First-principles data

MACE-MPA-0 (machine-learned potential) gives the point defect H_i× in tetragonal SnO2 (I-42d) (in the oxygen-rich limit, using a cell of 24 atoms) a formation energy E_f of -0.64 eV. LDA predicts that a sheet of NbW3S8 (Cm) (1 layer) has a DOS within ~0.2 eV of E_F of 0.303 states/eV per atom.